First-principles data

tetragonal AuSn5Te4 (gold tin telluride) [I4/mmm, tetragonal] / r2SCAN+rVV10 / ε″ (interband, 3 eV) 14 / ε″ (interband, 5 eV) 3.7